With transition-state theory on HSE06-D3(BJ)//r²SCAN+rVV10, we obtain for the reaction Ru(tmm)(CO)3 → Ru(tmm)(CO)2* + CO (Ru(tmm)(CO)3 = tricarbonyl(trimethylenemethane)ruthenium) at a full inhibitor layer of bis(dimethylamino)dimethylsilane (bound by SiMe2(NMe2)2 + H* → SiC4H12N* + C2H7N; 2.0 per nm²) on β-Si$_3$N$_4$(0001) with 6.0 OH/nm² and 6.0 NH/nm² (1.50 nm² periodic slab, gas held at 10 Pa) (remark: not checked against measurements; from a constrained structure, not a true saddle; the final products' energy is unknown; the slab has a lower form; with estimated vibrations) a log10 of the net rate per site in s⁻¹, ignoring competing reactions (150 °C) of -40.3, a log10 of the net rate per site in s⁻¹, ignoring competing reactions (250 °C) of -32.6 and a log10 of the net rate per site in s⁻¹, ignoring competing reactions (350 °C) of -27.4.
With LAK on r²SCAN geometries, we obtain for a Ga atom (neighbours O at 1.80, 1.83, 1.86 and 1.87 Å; nearest metal Zn at 2.92 Å; 2.41 Å from the defect) at interstitial H (charge +1; as a hydroxyl; nearest metals Ga at 2.4 Å, In at 2.7 Å, Ga at 2.8 Å, Zn at 2.9 Å and Ga at 2.9 Å) in low-density amorphous InGaZnO$_4$ (5.53 g/cm³) (remark: such values missed their lab check; a learned potential made the glass) a quadrupole coupling C_Q of ⁷¹Ga of -16.5 MHz and a field-gradient asymmetry η of 0.87.
Calculations on the ligand transfer F* + SiHCl(CH3)2 → Cl* + SiHF(CH3)2, which hands Cl to a top Hf atom (originally bonded to 5 F and 1 O) on amorphous HfO$_2$ film surface carrying 6.7 fluorine atoms per nm² (1.19 nm² surface cell) with RPBE//r²SCAN+rVV10 (remark: not checked against measurements; one patch of a glass that a learned potential made; the surface is metastable, as it has a lower form) yield an adsorption energy before reaction (negative if bound) of 0.15 eV, a reaction energy (from the separated reactants to the separated products) of -0.03 eV, a reaction energy (from the separated reactants to the adsorbed products, before desorption) of 0.29 eV and a desorption energy of the gaseous product of -0.32 eV.
With rev-vdW-DF2, we obtain for the band of the Si-O stretch of OH bonded to Si (mixed with the bend of OH bonded to Si; motion of the slab's own bonds; 4 modes per cell) at the reacting site before the step O-H* + RuCp2 → O-Ru(C5H5)* + CpH on (101)-oriented alpha-cristobalite SiO$_2$ with 4.9 Q3 Si-OH surface sites per nm² (cell area 1.6 nm²) (remark: not checked against measurements) an infrared intensity (per cell, field normal to the surface) of 320 km/mol.
With rev-vdW-DF2, we obtain for chd adsorbed on Mo(110) precovered with 10.7 H per nm² (1.12 nm² cell, chd: 1,3-cyclohexadiene) a net Bader charge on the adsorbate of -0.86 e, a work function change on adsorption of -0.88 eV and a highest harmonic wavenumber of the adsorbate of 2989 cm-1.
With r²SCAN+rVV10, we obtain for the reaction TiCl4 → TiCl3* + Cl* on Ru(0001) (clean surface) (1.01 nm² supercell) (remark: this method missed its lab check on barriers; a higher saddle may lie on the way; other bonds change too) an activation barrier (from the adsorbed state) of 0.20 eV and a transition-state energy (relative to the separated reactants) of -3.33 eV.
Calculations on a 2-atom Ru cluster on Si(111), with one CH3 on each top Si atom with r²SCAN+rVV10 (remark: this method missed its lab check; reactions weren't searched for, so a lower one may exist) yield an energy of a form that breaks surface bonds, relative to the lowest intact form of -5.33 eV.
Calculations on an isolated Sc⁰–Ga⁰ atom pair (lowest electronic state found, unrestricted calculation) with scalar-relativistic CCSD(T) (remark: unlike r2SCAN's) yield a net number of unpaired spins (0.45 Å apart) of 0.00 and a net number of unpaired spins (2.2 Å apart) of 2.